First-principles data

According to HSE06, zinc on the zirconium site (ZnZr) in m-ZrO2 (charge -1, spin 1/2, about C1 symmetry, nucleus: Zr with 7 O at 2.08 to 2.20 Å, 2.08 Å from the atom with the most spin) (remark: this charge is never the stable one; the isotropic part is numerically unsure by about 3 MHz; the isotropic part lacks core polarization) has a ⁹¹Zr hyperfine interaction tensor eigenvalue closest to zero of 12.5 MHz, an intermediate-magnitude principal value of the ⁹¹Zr hyperfine tensor of 13.5 MHz and a ⁹¹Zr hyperfine interaction tensor eigenvalue of greatest magnitude of 14.2 MHz.